At the r2SCAN+D3(BJ)-ATM level, O substituting for N (site 2 of 3) in Ti8Al2C3N3 (P3m1) (16.7% O) shows an electronic density of states near the Fermi level (within about 0.4 eV) of 0.384 states/eV per atom.
According to rev-vdW-DF2, Se4 Ti5 (I4/m, #87) has an electronic density of states near the Fermi level (within about 0.4 eV) of 0.788 states/eV per atom.
According to DFT (r2SCAN), Ca1 Ge1 Pt1 (P2₁3, #198) has an electronic density of states near the Fermi level (within about 0.4 eV) of 0.275 states/eV per atom.
At the HSE03 level, a neutral S vacancy (site 1 of 2) in Y8C3NS4 (R-3m) (32-atom cell) shows an electronic density of states near the Fermi level (within about 0.4 eV) of 0.179 states/eV per atom.
According to hybrid DFT (HSE06), Ca2 Nb3 O8 (C2/m, #12) (remark: doubtful: a missing or small moment may come from starting with too little spin, or none) has an electronic density of states near the Fermi level (within about 0.4 eV) of 0.169 states/eV per atom.
At the r2SCAN+rVV10 level, Sn substituting for Pd in 1T-PdSe2 (P-3m1) (1 in 9) shows an electronic density of states near the Fermi level (within about 0.4 eV) of 0.364 states/eV per atom.
According to DFT-PBEsol, Au5 Sn1 (C2/m, #12) has an electronic density of states near the Fermi level (within about 0.4 eV) of 0.287 states/eV per atom.
According to hybrid DFT (HSE06), neutral Coᵢ in Co1 O3 Pd1 (R3̄, #148) (simulation box of 40 atoms) has an electronic density of states near the Fermi level (within about 0.4 eV) of 0.394 states/eV per atom.
According to DFT (r2SCAN), ordered LaRu₂Al₀.₅In₁.₅B (I4mm, #107) has an electronic density of states near the Fermi level (within about 0.4 eV) of 0.386 states/eV per atom and an enthalpy of mixing ΔH_mix from the P4/mmm end members LaRu₂Al₂B and LaRu₂In₂B of -2.490 meV atom⁻¹.
At the TM level, a neutral Sb vacancy in Sr4Bi2Sb (I-42d) (28-atom cell) shows an electronic density of states near the Fermi level (within about 0.4 eV) of 0.450 states/eV per atom.
At the WC level, C1 Mn6 N2 (P3̄1m, #162) shows an electronic density of states near the Fermi level (within about 0.4 eV) of 0.751 states/eV per atom, a spin polarisation of the electronic states near the Fermi level of 13.32 % and a largest atomic spin magnetic moment of 2.139 Bohr magnetons.
At the HISS+SOC level, S6 Sc5 Y1 (C2/m, #12) shows an electronic density of states near the Fermi level (within about 0.4 eV) of 0.410 states/eV per atom.